HSE06 predicts that the (100) facet of KHBr2 (I4/mcm) (10.9 Å thin film) has a calculated band gap of 5.6 eV.